| compound | case | method | remark | result |
|---|---|---|---|---|
| bare Ru(0001) | reaction PhCOOH → C7H5O2* + H* (by C-H scission; PhCOOH = benzoic acid), 1.01 nm² cell, gas at 10 Pa | transition-state theory on rev-vdW-DF2//r2SCAN+rVV10 | this method missed its lab check on sticking probabilities; with estimated vibrations | log10(k/s⁻¹) from the adsorbed state at 250 °C 6.2 |
| amorphous SiO2 film surface with an areal OH density of 4.1/nm² | reaction [C4H10O2Si]H* + MoO2Cl2 → [C4H10O2Si]MoO2Cl* + HCl at a full inhibitor layer of butyltrihydroxysilane (bound by Si(nBu)(OH)3 + H* → SiC4H11O2* + H2O; 2.8 per nm²), less one molecule per cell,, supercell area 1.45 nm², p_gas = 10 Pa | transition-state theory on HSE06-D3(BJ)//r2SCAN+rVV10 | not checked against measurements; an unconfirmed saddle; one patch of a glass that a learned potential made; the slab has a lower form; with estimated vibrations | log10(k/s⁻¹) from the adsorbed state at 400 °C 7.8 |
| amorphous HfO2 film surface with an areal OH density of 6.7/nm² | reaction [C5H7O2]* + Hf(OtBu)4 → OtBu* + [C5H7O2]Hf(OtBu)3* (Hf(OtBu)4 = tetrakis(tert-butoxo)hafnium) at a full inhibitor layer of acetylacetone (enol) (bound by Hacac + OH* → C5H7O2* + H2O; 3.3 per nm²), less one molecule per cell,, supercell area 1.19 nm², p_gas = 10 Pa | transition-state theory on optB88-vdW//r2SCAN+rVV10 | not checked against measurements; an unconfirmed saddle; crowded by its periodic images; one patch of a glass that a learned potential made; with estimated vibrations | log10(k/s⁻¹) from the adsorbed state at 250 °C -8.4 |
| amorphous Si3N4 with 4.3 NH2 and 4.3 NH per nm² | reaction Mo(CO)6 → Mo(CO)5* + CO at a full inhibitor layer of benzotriazole (bound by benzotriazole + NH2* → C6H4N3* + NH3; 3.4 per nm²), 1.16 nm² cell, gas at 10 Pa | transition-state theory on rev-vdW-DF2//r2SCAN+rVV10 | not checked against measurements; a higher saddle may lie on the way; from a constrained structure, not a true saddle; its edge-sharing tetrahedra may be unusually reactive; one patch of a glass that a learned potential made; the constraint may raise the top; the slab has a lower form; with estimated vibrations | log10(k/s⁻¹) from the adsorbed state at 250 °C -21.4 |
| amorphous Al2O3 with 7.2 OH per nm² | reaction AlMe3 → AlMe2* + Me* (AlMe3 = trimethylaluminium), 1.11 nm² cell, gas at 10 Pa | transition-state theory on rev-vdW-DF2//r2SCAN+rVV10 | this method missed its lab check on sticking probabilities; includes a surface proton's move; one patch of a glass that a learned potential made; other bonds change too; the slab has a lower form; with estimated vibrations | log10(k/s⁻¹) from the adsorbed state at 250 °C 6.6 |